Relaxed structures from a DFT study of SiH2I2 adsorbed on Si-terminated NiSi2(111) precovered with 7.8 CO per nm²

They can include metastable forms and reference structures, such as a clean host or a free molecule. Learned potentials proposed many of the starting structures, and made any amorphous part.

A slab (C9H2I2Ni36O9Si73), relaxed in rev-vdW-DF2 with the first 54 atoms held:
131
Lattice="11.5344 0 0 -5.7672 9.9891 0 0 0 30" pbc="T T F"
Si 0 2.22 6
Si 3.845 2.22 6
Si 7.69 2.22 6
Si -1.922 5.55 6
Si 1.922 5.55 6
Si 5.767 5.55 6
Si -3.845 8.879 6
Si 0 8.879 6
Si 3.845 8.879 6
Ni 1.922 1.11 6.785
Ni 5.767 1.11 6.785
Ni 9.612 1.11 6.785
Ni 0 4.44 6.785
Ni 3.845 4.44 6.785
Ni 7.69 4.44 6.785
Ni -1.922 7.769 6.785
Ni 1.922 7.769 6.785
Ni 5.767 7.769 6.785
Si 0 0 7.57
Si 3.845 0 7.57
Si 7.69 0 7.57
Si -1.922 3.33 7.57
Si 1.922 3.33 7.57
Si 5.767 3.33 7.57
Si -3.845 6.659 7.57
Si 0 6.659 7.57
Si 3.845 6.659 7.57
Si 1.922 1.11 9.139
Si 5.767 1.11 9.139
Si 9.612 1.11 9.139
Si 0 4.44 9.139
Si 3.845 4.44 9.139
Si 7.69 4.44 9.139
Si -1.922 7.769 9.139
Si 1.922 7.769 9.139
Si 5.767 7.769 9.139
Ni 0 0 9.924
Ni 3.845 0 9.924
Ni 7.69 0 9.924
Ni -1.922 3.33 9.924
Ni 1.922 3.33 9.924
Ni 5.767 3.33 9.924
Ni -3.845 6.659 9.924
Ni 0 6.659 9.924
Ni 3.845 6.659 9.924
Si 0 2.22 10.709
Si 3.845 2.22 10.709
Si 7.69 2.22 10.709
Si -1.922 5.55 10.709
Si 1.922 5.55 10.709
Si 5.767 5.55 10.709
Si -3.845 8.879 10.709
Si 0 8.879 10.709
Si 3.845 8.879 10.709
Si -1.877 3.348 12.278
Si 1.956 3.304 12.26
Si 5.785 3.346 12.267
Si 0.023 6.6 12.286
Si 3.875 6.642 12.284
Si -3.81 6.653 12.294
Si -1.925 9.935 12.293
Si 1.916 9.964 12.285
Si 5.774 9.969 12.287
Ni 0.048 2.213 13.027
Ni 3.872 2.185 13.023
Ni 7.716 2.256 12.97
Ni 3.83 8.859 13.037
Ni 1.968 5.505 13.062
Ni 5.807 5.556 13.081
Ni -0.017 8.794 13.08
Ni -3.861 8.862 13.089
Ni -1.9 5.546 13.157
Si 5.819 1.078 13.72
Si 9.63 1.119 13.767
Si 3.901 4.396 13.835
Si 1.943 1.099 13.889
Si 0.039 4.391 13.93
Si 7.706 4.422 13.943
Si 1.935 7.723 13.914
Si 5.735 7.78 13.926
Si -1.96 7.765 14.008
Si 7.704 2.229 15.294
Si 0.018 2.132 15.414
Si 3.956 2.146 15.357
Si 2.042 5.453 15.43
Si 3.76 8.883 15.411
Si -1.855 5.436 15.534
Si 5.839 5.532 15.466
Si 0.03 8.771 15.451
Si -3.917 8.866 15.5
Ni 5.898 1.007 15.952
Ni 9.608 1.152 16.012
Ni 4.003 4.324 16.146
Ni 2.041 1.088 16.221
Ni 5.684 7.773 16.248
Ni 7.699 4.347 16.338
Ni 0.147 4.351 16.296
Ni 1.939 7.654 16.322
Ni -1.986 7.782 16.413
Si 2.08 3.277 16.848
Si 3.971 0.069 16.928
Si 0.058 6.533 16.901
Si 3.874 6.545 16.908
Si 7.625 6.614 16.962
Si 5.791 3.178 17.114
Si 5.198 9.865 17.35
Si 9.146 2.99 17.462
Si 7.281 0.465 17.74
C 1.237 0.445 17.904
C 8.986 1.174 17.94
C 5.73 1.448 17.969
C -0.624 3.675 17.979
C 1.764 8.527 18.096
C -1.184 7.279 18.151
O 4.537 0.815 18.378
O 9.931 0.372 18.639
C 2.415 3.298 18.697
C 3.891 6.255 18.743
C 7.212 6.855 18.744
O 1.687 0.269 18.999
O -0.159 3.61 19.084
O 1.867 8.106 19.214
O -1.411 7.389 19.309
O 2.781 3.203 19.78
H 8.829 4.322 19.921
O 4.055 6.073 19.868
O 6.982 6.958 19.87
I 6.025 3.357 21.155
Si 8.426 3.867 21.284
I 9.709 1.884 21.888
H 8.632 4.939 22.291

A slab (C9H2I2Ni36O9Si73), relaxed in rev-vdW-DF2 with the first 54 atoms held:
131
Lattice="11.5344 0 0 -5.7672 9.9891 0 0 0 30" pbc="T T F"
Si 0 2.22 6
Si 3.845 2.22 6
Si 7.69 2.22 6
Si -1.922 5.55 6
Si 1.922 5.55 6
Si 5.767 5.55 6
Si -3.845 8.879 6
Si 0 8.879 6
Si 3.845 8.879 6
Ni 1.922 1.11 6.785
Ni 5.767 1.11 6.785
Ni 9.612 1.11 6.785
Ni 0 4.44 6.785
Ni 3.845 4.44 6.785
Ni 7.69 4.44 6.785
Ni -1.922 7.769 6.785
Ni 1.922 7.769 6.785
Ni 5.767 7.769 6.785
Si 0 0 7.57
Si 3.845 0 7.57
Si 7.69 0 7.57
Si -1.922 3.33 7.57
Si 1.922 3.33 7.57
Si 5.767 3.33 7.57
Si -3.845 6.659 7.57
Si 0 6.659 7.57
Si 3.845 6.659 7.57
Si 1.922 1.11 9.139
Si 5.767 1.11 9.139
Si 9.612 1.11 9.139
Si 0 4.44 9.139
Si 3.845 4.44 9.139
Si 7.69 4.44 9.139
Si -1.922 7.769 9.139
Si 1.922 7.769 9.139
Si 5.767 7.769 9.139
Ni 0 0 9.924
Ni 3.845 0 9.924
Ni 7.69 0 9.924
Ni -1.922 3.33 9.924
Ni 1.922 3.33 9.924
Ni 5.767 3.33 9.924
Ni -3.845 6.659 9.924
Ni 0 6.659 9.924
Ni 3.845 6.659 9.924
Si 0 2.22 10.709
Si 3.845 2.22 10.709
Si 7.69 2.22 10.709
Si -1.922 5.55 10.709
Si 1.922 5.55 10.709
Si 5.767 5.55 10.709
Si -3.845 8.879 10.709
Si 0 8.879 10.709
Si 3.845 8.879 10.709
Si -1.877 3.347 12.278
Si 1.957 3.303 12.26
Si 5.786 3.345 12.267
Si 0.023 6.599 12.286
Si 3.876 6.642 12.283
Si -3.81 6.652 12.294
Si -1.926 9.933 12.293
Si 1.915 9.964 12.285
Si 5.773 9.968 12.288
Ni 0.049 2.212 13.028
Ni 3.872 2.183 13.023
Ni 7.716 2.256 12.97
Ni 3.829 8.858 13.039
Ni 1.969 5.505 13.059
Ni 5.808 5.556 13.079
Ni -0.017 8.793 13.08
Ni -3.861 8.86 13.092
Ni -1.901 5.546 13.156
Si 5.819 1.076 13.72
Si 9.63 1.119 13.769
Si 3.902 4.396 13.834
Si 1.943 1.098 13.89
Si 0.039 4.392 13.926
Si 7.706 4.422 13.944
Si 1.933 7.72 13.915
Si 5.734 7.779 13.928
Si -1.959 7.762 14.01
Si 7.703 2.226 15.294
Si 0.023 2.128 15.415
Si 3.954 2.144 15.357
Si 2.044 5.45 15.425
Si 3.757 8.88 15.414
Si -1.852 5.432 15.536
Si 5.84 5.531 15.464
Si 0.03 8.768 15.451
Si -3.919 8.866 15.504
Ni 5.895 1.004 15.952
Ni 9.607 1.15 16.013
Ni 4.006 4.323 16.143
Ni 2.036 1.09 16.225
Ni 0.155 4.346 16.286
Ni 7.699 4.346 16.338
Ni 1.935 7.649 16.321
Ni 5.681 7.772 16.25
Ni -1.985 7.781 16.414
Si 3.966 0.069 16.928
Si 2.093 3.282 16.854
Si 0.059 6.522 16.913
Si 3.872 6.541 16.91
Si 7.625 6.613 16.962
Si 5.789 3.175 17.111
Si 5.191 9.864 17.355
Si 9.131 2.985 17.468
Si 7.269 0.453 17.743
C 1.235 0.433 17.906
C 8.973 1.166 17.94
C -0.597 3.573 17.924
C 5.724 1.444 17.969
C 1.763 8.517 18.095
C -1.185 7.285 18.153
O 4.528 0.818 18.378
O 9.919 0.367 18.641
C 2.331 3.287 18.737
C 3.882 6.244 18.747
C 7.209 6.866 18.741
O 1.695 0.235 18.992
O -0.078 3.334 18.988
O 1.887 8.094 19.212
O -1.411 7.406 19.311
O 2.755 3.19 19.798
O 4.06 6.045 19.867
O 6.981 6.976 19.866
H 8.976 4.407 19.98
I 6.132 3.381 21.091
Si 8.521 3.922 21.316
I 9.808 1.948 21.938
H -2.864 4.978 22.349

A slab (C9H2I2Ni36O9Si73), relaxed in rev-vdW-DF2 with the first 54 atoms held:
131
Lattice="11.5344 0 0 -5.7672 9.9891 0 0 0 30" pbc="T T F"
Si 0 2.22 6
Si 3.845 2.22 6
Si 7.69 2.22 6
Si -1.922 5.55 6
Si 1.922 5.55 6
Si 5.767 5.55 6
Si -3.845 8.879 6
Si 0 8.879 6
Si 3.845 8.879 6
Ni 1.922 1.11 6.785
Ni 5.767 1.11 6.785
Ni 9.612 1.11 6.785
Ni 0 4.44 6.785
Ni 3.845 4.44 6.785
Ni 7.69 4.44 6.785
Ni -1.922 7.769 6.785
Ni 1.922 7.769 6.785
Ni 5.767 7.769 6.785
Si 0 0 7.57
Si 3.845 0 7.57
Si 7.69 0 7.57
Si -1.922 3.33 7.57
Si 1.922 3.33 7.57
Si 5.767 3.33 7.57
Si -3.845 6.659 7.57
Si 0 6.659 7.57
Si 3.845 6.659 7.57
Si 1.922 1.11 9.139
Si 5.767 1.11 9.139
Si 9.612 1.11 9.139
Si 0 4.44 9.139
Si 3.845 4.44 9.139
Si 7.69 4.44 9.139
Si -1.922 7.769 9.139
Si 1.922 7.769 9.139
Si 5.767 7.769 9.139
Ni 0 0 9.924
Ni 3.845 0 9.924
Ni 7.69 0 9.924
Ni -1.922 3.33 9.924
Ni 1.922 3.33 9.924
Ni 5.767 3.33 9.924
Ni -3.845 6.659 9.924
Ni 0 6.659 9.924
Ni 3.845 6.659 9.924
Si 0 2.22 10.709
Si 3.845 2.22 10.709
Si 7.69 2.22 10.709
Si -1.922 5.55 10.709
Si 1.922 5.55 10.709
Si 5.767 5.55 10.709
Si -3.845 8.879 10.709
Si 0 8.879 10.709
Si 3.845 8.879 10.709
Si 1.98 3.308 12.285
Si 5.798 3.301 12.29
Si 9.625 3.304 12.282
Si -3.815 6.635 12.269
Si 0.028 6.679 12.273
Si 3.9 6.663 12.269
Si -5.717 9.973 12.272
Si -1.923 9.988 12.28
Si 1.937 9.979 12.276
Ni 0.026 2.227 13.001
Ni -1.862 5.549 13.017
Ni 1.971 5.526 12.995
Ni 5.787 5.55 13.035
Ni 3.924 8.89 13.039
Ni 3.906 2.21 13.136
Ni 7.7 2.164 13.112
Ni -3.829 8.805 13.086
Ni -0.035 8.916 13.108
Si 1.932 1.069 13.746
Si 1.951 7.771 13.652
Si 0.064 4.433 13.836
Si 7.723 4.434 13.756
Si 9.673 1.116 13.946
Si 3.883 4.462 13.919
Si -1.908 7.729 13.995
Si 5.796 7.732 13.986
Si 5.79 1.104 14.123
Si -1.833 5.497 15.348
Si 0.091 2.249 15.374
Si 5.839 5.504 15.417
Si 1.967 5.58 15.356
Si 3.879 8.917 15.416
Si 7.745 2.106 15.513
Si 3.899 2.269 15.505
Si -3.761 8.719 15.519
Si -0.117 8.9 15.508
Ni 1.934 7.836 15.832
Ni 1.914 1.013 15.96
Ni 7.758 4.392 15.973
Ni 0.122 4.469 16.166
Ni 9.734 1.179 16.35
Ni 3.808 4.497 16.26
Ni 5.719 7.703 16.344
Ni -1.839 7.604 16.471
Ni 5.778 1.075 16.781
Si -5.682 9.959 16.835
Si 3.697 6.72 16.914
Si 1.968 3.232 17.026
Si -1.696 3.399 17.037
Si 0.179 6.602 17.129
Si 3.545 0.623 17.418
Si 6.382 3.309 17.405
Si -3.273 6.103 17.448
Si 1.624 9.471 17.354
C 1.613 7.644 17.837
C 8.895 0.568 18.025
C 4.683 4.198 17.972
C 8.467 4.293 17.95
C 6.549 6.967 18.004
C -2.035 8.731 18.103
O 2.791 7.059 18.354
C 5.755 1.148 18.579
C 2.692 2.035 18.559
O 7.512 3.551 18.669
C -5.47 9.916 18.68
O 4.462 4.432 19.12
O 6.16 6.952 19.132
O 9.094 0.758 19.188
O -2.067 8.455 19.261
H -0.811 2.837 19.372
O 5.758 1.177 19.738
O 2.372 1.987 19.71
O -5.367 9.848 19.819
I 1.1 5.198 20.358
Si -0.529 3.401 20.736
H 0.062 2.375 21.63
I 8.949 4.272 21.714

A slab (C9H2I2Ni36O9Si73), relaxed in rev-vdW-DF2 with the first 54 atoms held:
131
Lattice="11.5344 0 0 -5.7672 9.9891 0 0 0 30" pbc="T T F"
Si 0 2.22 6
Si 3.845 2.22 6
Si 7.69 2.22 6
Si -1.922 5.55 6
Si 1.922 5.55 6
Si 5.767 5.55 6
Si -3.845 8.879 6
Si 0 8.879 6
Si 3.845 8.879 6
Ni 1.922 1.11 6.785
Ni 5.767 1.11 6.785
Ni 9.612 1.11 6.785
Ni 0 4.44 6.785
Ni 3.845 4.44 6.785
Ni 7.69 4.44 6.785
Ni -1.922 7.769 6.785
Ni 1.922 7.769 6.785
Ni 5.767 7.769 6.785
Si 0 0 7.57
Si 3.845 0 7.57
Si 7.69 0 7.57
Si -1.922 3.33 7.57
Si 1.922 3.33 7.57
Si 5.767 3.33 7.57
Si -3.845 6.659 7.57
Si 0 6.659 7.57
Si 3.845 6.659 7.57
Si 1.922 1.11 9.139
Si 5.767 1.11 9.139
Si 9.612 1.11 9.139
Si 0 4.44 9.139
Si 3.845 4.44 9.139
Si 7.69 4.44 9.139
Si -1.922 7.769 9.139
Si 1.922 7.769 9.139
Si 5.767 7.769 9.139
Ni 0 0 9.924
Ni 3.845 0 9.924
Ni 7.69 0 9.924
Ni -1.922 3.33 9.924
Ni 1.922 3.33 9.924
Ni 5.767 3.33 9.924
Ni -3.845 6.659 9.924
Ni 0 6.659 9.924
Ni 3.845 6.659 9.924
Si 0 2.22 10.709
Si 3.845 2.22 10.709
Si 7.69 2.22 10.709
Si -1.922 5.55 10.709
Si 1.922 5.55 10.709
Si 5.767 5.55 10.709
Si -3.845 8.879 10.709
Si 0 8.879 10.709
Si 3.845 8.879 10.709
Si 7.684 0.008 12.283
Si -1.866 3.33 12.291
Si 1.961 3.309 12.267
Si 5.796 3.341 12.278
Si 0.04 6.632 12.271
Si -3.803 6.664 12.292
Si 3.871 6.661 12.272
Si -5.753 9.964 12.277
Si -1.9 9.958 12.283
Ni 3.875 2.205 13.034
Ni 1.975 5.531 13.041
Ni 3.821 8.889 13.028
Ni 0.057 2.18 13.065
Ni 7.729 2.264 13.061
Ni -1.875 5.557 13.104
Ni 5.796 5.563 13.052
Ni 0.012 8.824 13.081
Ni -3.83 8.879 13.096
Si 5.809 1.088 13.744
Si 9.629 1.109 13.844
Si 0.065 4.412 13.838
Si 3.898 4.416 13.828
Si 5.735 7.784 13.815
Si 1.992 1.106 13.893
Si 7.718 4.484 13.875
Si 1.944 7.733 13.902
Si -1.904 7.769 13.942
Si 0.08 2.099 15.408
Si 3.939 2.198 15.412
Si 7.721 2.334 15.386
Si -1.764 5.497 15.445
Si 2.061 5.486 15.412
Si 5.83 5.546 15.434
Si -3.88 8.879 15.448
Si 3.711 8.926 15.407
Si 0.093 8.8 15.463
Ni 5.848 1.05 15.99
Ni 3.998 4.374 16.146
Ni 5.689 7.816 16.09
Ni 9.588 1.169 16.183
Ni 0.147 4.332 16.156
Ni 2.019 1.065 16.327
Ni 7.779 4.53 16.275
Ni 1.941 7.675 16.328
Ni -1.932 7.758 16.347
Si 3.989 0.014 16.831
Si 7.604 6.735 16.844
Si 2.056 3.316 16.917
Si 3.908 6.599 16.891
Si 5.595 9.937 16.937
Si -1.665 3.242 17.033
Si 5.905 3.218 17.029
Si 0.132 6.464 16.964
Si 7.672 0.687 17.354
C 8.583 4.242 18.042
C 1.904 8.79 18.015
C 1.232 0.504 18.097
C -1.182 7.25 18.118
C 6.849 2.097 18.549
C 4.297 0.241 18.644
C 7.107 7.053 18.61
C 2.498 3.349 18.701
C 3.967 6.277 18.7
O 8.445 4.665 19.147
O 1.589 0.447 19.226
O 1.854 8.456 19.157
O -1.451 7.367 19.269
O 6.649 2.091 19.722
H 0.019 5.118 19.736
O 6.907 7.352 19.704
O 4.508 0.348 19.767
O 2.794 3.338 19.817
O 4.019 6.097 19.84
I -1.036 2.257 20.731
Si -0.514 4.651 21.047
H -1.741 5.356 21.481
I 1.224 4.984 22.735

A slab (C9Ni36O9Si72), relaxed in rev-vdW-DF2 with the first 54 atoms held:
126
Lattice="11.5344 0 0 -5.7672 9.9891 0 0 0 30" pbc="T T F"
Si 0 2.22 6
Si 3.845 2.22 6
Si 7.69 2.22 6
Si -1.922 5.55 6
Si 1.922 5.55 6
Si 5.767 5.55 6
Si -3.845 8.879 6
Si 0 8.879 6
Si 3.845 8.879 6
Ni 1.922 1.11 6.785
Ni 5.767 1.11 6.785
Ni 9.612 1.11 6.785
Ni 0 4.44 6.785
Ni 3.845 4.44 6.785
Ni 7.69 4.44 6.785
Ni -1.922 7.769 6.785
Ni 1.922 7.769 6.785
Ni 5.767 7.769 6.785
Si 0 0 7.57
Si 3.845 0 7.57
Si 7.69 0 7.57
Si -1.922 3.33 7.57
Si 1.922 3.33 7.57
Si 5.767 3.33 7.57
Si -3.845 6.659 7.57
Si 0 6.659 7.57
Si 3.845 6.659 7.57
Si 1.922 1.11 9.139
Si 5.767 1.11 9.139
Si 9.612 1.11 9.139
Si 0 4.44 9.139
Si 3.845 4.44 9.139
Si 7.69 4.44 9.139
Si -1.922 7.769 9.139
Si 1.922 7.769 9.139
Si 5.767 7.769 9.139
Ni 0 0 9.924
Ni 3.845 0 9.924
Ni 7.69 0 9.924
Ni -1.922 3.33 9.924
Ni 1.922 3.33 9.924
Ni 5.767 3.33 9.924
Ni -3.845 6.659 9.924
Ni 0 6.659 9.924
Ni 3.845 6.659 9.924
Si 0 2.22 10.709
Si 3.845 2.22 10.709
Si 7.69 2.22 10.709
Si -1.922 5.55 10.709
Si 1.922 5.55 10.709
Si 5.767 5.55 10.709
Si -3.845 8.879 10.709
Si 0 8.879 10.709
Si 3.845 8.879 10.709
Si -1.877 3.349 12.279
Si 1.959 3.302 12.26
Si 5.787 3.343 12.267
Si 0.023 6.6 12.287
Si 3.876 6.641 12.283
Si -3.809 6.652 12.295
Si -1.925 9.932 12.293
Si 1.917 9.963 12.286
Si 5.774 9.969 12.288
Ni 0.049 2.215 13.028
Ni 3.875 2.18 13.023
Ni 7.717 2.255 12.97
Ni 3.831 8.856 13.038
Ni 1.968 5.503 13.058
Ni 5.807 5.555 13.078
Ni -0.015 8.796 13.08
Ni -3.861 8.86 13.091
Ni -1.899 5.546 13.159
Si 5.821 1.075 13.728
Si 9.632 1.118 13.767
Si 3.901 4.393 13.833
Si 1.943 1.099 13.889
Si 0.039 4.392 13.936
Si 7.706 4.423 13.941
Si 1.935 7.718 13.909
Si 5.736 7.777 13.932
Si -1.956 7.765 14.008
Si 7.708 2.224 15.291
Si 0.023 2.131 15.417
Si 3.954 2.14 15.358
Si 2.043 5.446 15.424
Si 3.765 8.877 15.414
Si -1.853 5.438 15.543
Si 5.836 5.529 15.463
Si 0.041 8.771 15.45
Si -3.917 8.867 15.503
Ni 5.903 1.006 15.963
Ni 9.611 1.146 16.011
Ni 4.001 4.317 16.141
Ni 2.035 1.089 16.221
Ni 0.151 4.348 16.303
Ni 7.696 4.348 16.331
Ni 1.948 7.642 16.306
Ni 5.686 7.768 16.256
Ni -1.976 7.785 16.409
Si 3.966 0.07 16.924
Si 2.087 3.279 16.861
Si 0.068 6.527 16.914
Si 3.874 6.533 16.912
Si 7.63 6.619 16.957
Si 5.789 3.165 17.097
Si 5.188 9.866 17.363
Si 9.126 2.979 17.454
Si 7.264 0.435 17.758
C 1.239 0.42 17.9
C 8.968 1.161 17.933
C -0.613 3.58 17.947
C 5.726 1.444 17.987
C 1.814 8.498 18.081
C -1.162 7.317 18.152
O 4.523 0.816 18.376
O 9.922 0.383 18.647
C 2.357 3.267 18.738
C 3.904 6.196 18.759
C 7.273 6.796 18.761
O 1.711 0.203 18.978
O -0.114 3.347 19.018
O 2.03 8.071 19.184
O -1.371 7.47 19.308
O 2.781 3.158 19.797
O 4.188 5.91 19.838
O 7.056 6.851 19.891
